Calculated properties

According to PBEsol on r2SCAN geometries, interstitial F (2.5 Å into the amorphous HfO2 from the electrode's outer plane; nearest its centre are F at 0.0 Å, Hf at 2.1 Å and Hf at 2.1 Å) in a stack of metal-insulator-metal stack (amorphous HfO2, TiN(001) electrodes, O excess of 5.2 atoms/nm²) (remark: atoms' shifts narrowly missed their lab check; one small model of the interface; the stack has a lower, rebuilt form; includes a wider rearrangement of the stack; atoms move off their sites) has a defect-induced Ti 2p core-level binding-energy shift without final-state effects, for an individual atom 3.2 Å from the defect centre of 0.12 eV, a defect-induced O 1s core-level binding-energy shift without final-state effects, for an individual atom 3.4 Å from the defect centre of -0.04 eV and a defect-induced initial-state O 1s binding-energy shift averaged over 2 atoms 3.5 Å from the defect center of -0.01 eV. According to PBEsol on r2SCAN geometries, an O vacancy (1.9 Å into the amorphous Al2O3 from the electrode's outer plane; nearest its centre are Ti at 2.2 Å, Al at 2.3 Å and O at 2.5 Å) in a stack of metal-insulator-metal stack (amorphous Al2O3, TiN(001) electrodes, O excess of 5.2 atoms/nm²) (remark: atoms' shifts narrowly missed their lab check; one small model of the interface; the stack has a lower, rebuilt form) has a defect-induced Ti 2p core-level binding-energy shift without final-state effects, for an individual atom 2.2 Å from the defect centre of -0.41 eV, a defect-induced Al 2p core-level binding-energy shift without final-state effects, for an individual atom 2.3 Å from the defect centre of 0.00 eV, a defect-induced O 1s core-level binding-energy shift without final-state effects, for an individual atom 2.5 Å from the defect centre of 0.19 eV, an initial-state contribution to the defect-induced O 1s binding-energy shift ΔE_B of an individual atom 2.7 Å from the defect center (algebraically lower of 2 distinct shifts at that distance) of 0.19 eV, an initial-state O 1s BE shift due to the defect for the atom with the higher of 2 distinct values 2.7 Å from its center of 0.54 eV and a defect-induced N 1s core-level binding-energy shift without final-state effects, for an individual atom 2.7 Å from the defect centre of 0.18 eV.